Calculations on an In atom (bonded to 5 O and 1 H; to 5 O without the defect; 2.17 Å from the defect) at an O vacancy with one H 3.0 Å away (charge -1; as H on metal; the missing O was bonded to 3 Ga; the metals nearest to the vacant site are Ga at 1.4 Å, Ga at 1.7 Å, Ga at 2.2 Å, Ga at 3.5 Å and Ga at 3.5 Å) in amorphous In-Ga oxide (In:Ga = 1:5) with LAK on r2SCAN geometries (remark: such values missed their lab check, which had only other elements; a learned potential made the glass; metals trap two of the electrons, and in HSE06 such forms are almost never as stable as charge +1; includes a lasting rearrangement of the glass) yield a quadrupole coupling C_Q of ¹¹⁵In of 217 MHz.
With r2SCAN on r2SCAN+rVV10 geometries, we obtain for an unsupported 6-cation-layer (100) slab cleaved from ferroelectric o-HfO$_2$ (Pca21) (polar along c, each face carrying 1 HCl per 25 Å² surface cell) (remark: not checked against measurements; the bare film is only metastable) an energy change from the bare film (per HCl taken up, negative if favorable) of -1.529 eV.
With HSE06-D3(BJ)//r2SCAN+rVV10, we obtain for the reaction O-H* + SiMe(NMe2)3 → O-SiMe(NMe2)2* + HNMe2 (first ligand exchange) on α-cristobalite SiO2(101) with 4.9 single silanols per nm² (1.63 nm² cell) (remark: r2SCAN+rVV10 missed its lab check on barriers) an activation barrier (from the adsorbed state) of 0.71 eV, a transition-state energy (relative to the separated reactants) of -0.35 eV, a reverse barrier (from the adsorbed products) of 1.16 eV and an overall barrier (largest rise from any state to a later one, desorption included) of 0.71 eV.
With B3LYP-D4/C-PCM, we obtain for the aqueous oxidation of the Si-Ge bond of Si(OH)2-Ge on an edge of a ten-atom cage cut from silicon and capped with H, as on a (100) face, with Si elsewhere (a cluster model of SiGe) by peracetic acid (stepwise oxidation mechanism, 3 additional explicit waters, etchant concentration 1 mol/L) (remark: this method missed its lab check; ωB97M-V's barriers for Ge and SiGe are far above those from measured etch rates) a Gibbs energy rise at 25 °C (between the two points that set ωB97M-V's barrier) of 63.8 kJ/mol.
With optB88-vdW//rev-vdW-DF2, we obtain for the fragmentation of adsorbed SiH$_3$Cl into adsorbed SiH$_2$Cl and one hydrogen adatom on the Si-terminated (112) face of tetragonal WSi$_2$ with silicon predeposited at an areal density of 9.6 atoms/nm² (1.24 nm² of surface per periodic cell) (remark: not checked against measurements; the surface itself rearranges) a reaction energy (each species adsorbed separately) of -0.47 eV.
Calculations on P on Si's site next to a vacancy of O in HfSiO4 in I41/amd (charge +1, atom: Hf with 7 O at 2.04 to 2.25 Å, 2.2 Å from the defect) with PBEsol ΔSCF on r2SCAN geometries (remark: such values missed their lab check, which had only other elements; the frozen core may make Hf's shifts 10 to 20% too large) yield a core-level Hf 4f binding-energy shift (relative to the perfect crystal) of 0.45 eV.
With RPBE//rev-vdW-DF2, we obtain for the dissociation of adsorbed TaI$_5$ into adsorbed TaI$_4$ and I on the Cl-covered, Si-terminated TaSi$_2$(10-12) surface (7.9 Cl nm⁻²) (1.53 nm² of surface per periodic cell) (remark: the surface itself rearranges; the layer rearranges into a lower form than its reference; an adsorbed state may be short-lived; counts from the reactant's rearranged layer; the top may be too high, as its layer is in a higher form than the reactant's; may include a further rebuilding of the surface; only an estimate, as no saddle converged; the reactant is unbound in this method, so this means little) an activation barrier from the adsorbed reactant of 0.99 eV.
With r2SCAN with semicore states, we obtain for a Zn atom (bonded to 4 O at 1.87 to 2.14 Å) in amorphous Ga-Zn oxide (Ga:Zn = 1:2) (defect-free, quenched sample 7) (remark: such values missed their lab check; a learned potential made the glass; the sign means little, as η is near 1) a quadrupole coupling C_Q of ⁶⁷Zn of 24.9 MHz.
With r2SCAN, we obtain for GB diffusion of Pt in the Σ5 (210)[001] symmetric tilt GB of fcc Rh (remark: this method missed its lab check) an activation energy including any defect formation (along [001]) of 2.38 eV, an activation energy including any defect formation (along [1-20]) of 2.58 eV, an activation energy in the easiest direction minus the bulk's of -1.22 eV and an activation energy in the easiest direction minus the bulk's, plus the segregation energy of -1.51 eV.
With DD-r2SCAN, we obtain for bismuth at a substitutional site next to fluorine at an interstitial site (Bi$_{Si}$–F$_{i}$) in Si (most stable geometry for each charge state) a relaxation volume (charge 0) of 23.1 Å³, a slope of the formation energy with tensile biaxial strain in the (001) plane (charge 0) of -181 meV/%, a slope of the formation energy with tensile strain under uniaxial stress along [110] (charge 0, minimum over orientations) of -86 meV/% and a slope of the formation energy with tensile strain under uniaxial stress along [110] (charge 0, maximum over orientations) of -84 meV/%.
With optB86b-vdW on r2SCAN geometries, we obtain for Si migration by the vacancy mechanism in RuTi in Pm-3m (on Ti's site, paired with a vacancy of Ti) (remark: not checked against measurements) a solute-vacancy binding energy (positive if they attract) of -0.05 eV.
Calculations on the reaction W-O + H2O → W-OH + H-O of one molecule with one W-O bond in amorphous WO$_3$ network (for one 1.84 Å W–O bond selected for low product energy, attacked W coordinated by 4 O, leaving O by 2 W, W–O–W angle 122°) with transition-state theory on r2SCAN+rVV10 (remark: not checked against measurements; a learned potential made the glass; other bonds change too; its cells are open ones, with large voids; no tunnelling or back reaction) yield a log10 of the prefactor in s⁻¹ (including the zero-point term, 25 °C) of 14.5, a log10 of the prefactor in s⁻¹ (including the zero-point term, 400 °C) of 13.3 and a log10 of the prefactor in s⁻¹ (including the zero-point term, 900 °C) of 12.9.
With rev-vdW-DF2, we obtain for CH$_3$OH* dissociation into CH$_2$OH* + H* on the Mo(321) surface at an acac coverage of 1.8 nm⁻² (1.67 nm² cell, acac: acetylacetonate) (remark: this method missed its lab check on clean surfaces' barriers; the layer has a lower arrangement that the search missed; any barrier to entering the layer is left out) an energy of the transition state relative to the gas-phase reactant of -0.35 eV.
With HSE06 on r2SCAN geometries, we obtain for an H that isn't a hydroxyl's at an O vacancy holding one H (charge 0; with one electron trapped on metals) in amorphous In-Ga oxide (In:Ga = 1:1) (remark: not checked against measurements; a learned potential made the glass; such forms are almost never the stable ones; some sites may ionize in a larger cell; some sites have a separate and much higher structure than the next lower charge's) an isotropic ¹H hyperfine coupling (mean over 12 sites) of 35 MHz, an isotropic ¹H hyperfine coupling (lowest of 12 sites) of 5.0 MHz, an isotropic ¹H hyperfine coupling (highest of 12 sites) of 125 MHz, a scatter (1σ) of the isotropic ¹H hyperfine coupling (over 12 sites) of 41 MHz, an isotropic ¹H hyperfine coupling (mean over the 3 sites where it's bonded to 2 In) of 44 MHz and an isotropic ¹H hyperfine coupling (mean over the 5 sites where it's bonded to 1 In and 1 Ga) of 14 MHz.
Calculations on an F atom (bonded to C; F-C 1.35 Å; one of 2 alike) of intact adsorbed hexafluorobutadiene on bare (001) surface of C54-TiSi$_2$ (coverage 0.64 × 10¹⁴ cm⁻²) with RPBE ΔSCF on r2SCAN+rVV10 geometries (remark: not checked against measurements; the thin slab distorts; the surface is metastable, as it has a lower form; at best metastable, as a reacted form is lower) yield a core-level F 1s binding-energy shift (relative to F bonded to C in gaseous C4F6, a mean over 2 such atoms, after adding the adsorbate-free surface's work function) of -3.28 eV.
With ωB97M-V/SMD//B3LYP-D4, we obtain for the second transition state in the aqueous cleavage of the B-O bond of B(OH)2-OSi(OH)3 (a cluster model of borosilicate glass) by water (4 further explicit waters, in pure water, associative path; at this point: H transfer) a B-O Wiberg bond order (bond to the leaving group) of 0.77, an intrinsic atomic orbital charge on the central B of 0.89 e and an intrinsic atomic orbital charge on the leaving O of -0.89 e.